DFT results

r2SCAN with HSE06 band edges run on In2AsP (001) covered by Ta (remark: this method failed a lab check: a barrier's change between two contacts on one III–V crystal; this method failed a lab check: a barrier's change between two nitrides or other such compounds on Si or Ge) finished: n-type barrier height = 0.0705 eV, p-type barrier height = 0.680 eV
r2SCAN+rVV10 with HSE06 band edges run on cubic SrSe (100) with a rock-salt NdTe (100) overlayer (remark: this method failed a lab check: a barrier's change between two metals on one substrate; 4f levels left out) finished: n-type barrier height = 0.225 eV, p-type barrier height = 2.72 eV
r2SCAN+rVV10 with HSE06 band edges run on tetragonal LaOBr (001) with a fcc Al (100) overlayer (remark: this method failed a lab check: a barrier's change between two metals on one substrate) finished: n-type barrier height = 1.54 eV, p-type barrier height = 3.48 eV
r2SCAN+rVV10 with HSE06 band edges run on hexagonal AlN (10-10) with a CsCl-type HoHg (111) overlayer, coincidence cell 2 (remark: this method failed a lab check: a barrier's change between two metals on one substrate; 4f levels left out) finished: n-type barrier height = 2.48 eV, p-type barrier height = 3.16 eV